PET-MAD-S 1.6 (machine-learned potential) predicts that Ti2PtPdGa2 (P-6m2) (P = 16 GPa) (remark: without LO-TO splitting) has a highest optical phonon frequency at Γ of 338 1/cm.
AM05 gives Cd2ZnSSe2 (Imm2) (remark: without LO-TO splitting) a highest optical phonon frequency at Γ of 274 1/cm.
MACE-MPA-0 (machine-learned potential) predicts that YCu (P6_3/mmc) (cell parameters taken from YPt) (remark: without LO-TO splitting) has a highest optical phonon frequency at Γ of 119 1/cm.
CHGNet 0.3.0 (machine-learned potential) predicts that GeS2 (P3_121) (remark: without LO-TO splitting) has a highest optical phonon frequency at Γ of 334 1/cm.
PBEsol gives InAl2GaBAs5 (Cm) (ε_biax = +3% in the (001) plane) (remark: without LO-TO splitting) a highest optical phonon frequency at Γ of 576 1/cm.
PBEsol predicts that NiRhF6 (R-3) ((0001) biaxial strain, ε_∥ = +2.4%, ε_⊥ = 0) (remark: without LO-TO splitting) has a highest optical phonon frequency at Γ of 550 1/cm.
PBEsol predicts that TaW2Ru2 (I4/mmm) (remark: without LO-TO splitting) has a highest optical phonon frequency at Γ of 209 1/cm.
r²SCAN predicts that K2NiF4-type Ca2SiO4 (ε_biax = +1% in the (100) plane) (remark: without LO-TO splitting) has a highest optical phonon frequency at Γ of 762 1/cm.
r²SCAN predicts that RbTaF3 (Pm-3m) (ε_biax = -0.75% in the (001) plane) (remark: without LO-TO splitting) has a highest optical phonon frequency at Γ of 462 1/cm.
PBEsol predicts that chalcopyrite ZnSnN2 (remark: without LO-TO splitting) has a highest optical phonon frequency at Γ of 640 1/cm.
HSE06 gives CrMnAl (I4mm) (remark: without LO-TO splitting) a highest optical phonon frequency at Γ of 449 1/cm.
r²SCAN predicts that BAlAs2 (Pmm2) (remark: without LO-TO splitting) has a highest optical phonon frequency at Γ of 620 1/cm.